DFT results

| Compound | Space group | Case | Functional | Remark | Energy of substitution [eV] |
|---|---|---|---|---|---|
| triclinic Cd5Zn2Se3Te4 | P1, no. 1 | substitutional Al impurity at the Cd site (Al_Cd) (site 5 of 5), 1 in 10 | PET-OMat-S (machine-learned potential) | - | 0.15 |
| tetragonal Be2CuGaS4 | I-42m, no. 121 | substitutional Si impurity at the Ga site (Si_Ga), 1 in 4 | PBEsol+D3 | doubtful: it includes the strain energy of another functional's geometry | 2.13 |
| trigonal ordered HgS0.75Se0.25 | P3m1, no. 156 | substitutional Sb impurity at the Se site (Sb_Se) (site 2 of 2), 1 in 6 | HSE06 | doubtful: it includes the strain energy of another functional's geometry | 1.55 |
| tetragonal Zr2PdNiCu2Ga2 | P-4m2, no. 115 | substitutional Al impurity at the Ga site (Al_Ga), 1 in 8 | HSE06 | - | -0.19 |
| Sn2GeSi | I212121 | Bi substituting for Sn (next to 2 Ge and 2 Sn), 1 in 16 | LDA | doubtful | 0.61 |
| trigonal Pb3Hf2SnO9 | P3m1, no. 156 | substitutional S impurity at the O site (S_O) (site 2 of 3), 1 in 18 | BLYP | doubtful: it includes the strain energy of another functional's geometry | 3.25 |
| tetragonal Ba3Pd4Zn4 | I-42m, no. 121 | substitutional In impurity at the Zn site (In_Zn), 1 in 12 | r2SCAN+D3(BJ)-ATM+SOC | doubtful: it includes the strain energy of another functional's geometry | -0.32 |
| Au4Cu3Zn | C2/m | Cd substituting for Cu (next to 8 Au and 4 Zn), 1 in 12 | r²SCAN | - | 0.02 |
| hexagonal HfZrMoN3 | P-6m2, no. 187 | substitutional Nb impurity at the Zr site (Nb_Zr) (site 1 of 2), 1 in 8 | BEEF-vdW | doubtful: it includes the strain energy of another functional's geometry | 0.90 |
| rock-salt magnesium selenide | - | substitutional Ir impurity at the Mg site (Ir_Mg), 1 in 16 | HSE06 | doubtful: it includes the strain energy of another functional's geometry | 4.20 |
| orthorhombic germanium disulphide | Fdd2, no. 43 | substitutional Si impurity at the Ge site (Si_Ge) (site 1 of 2), 1 in 12 | LDA | doubtful: it includes the strain energy of another functional's geometry | -1.00 |
| hexagonal TaW2MoP4 | P-6m2, no. 187 | substitutional Cl impurity at the P site (Cl_P) (next to 3 Ta and 3 W), 1 in 16 | r²SCAN | - | 3.10 |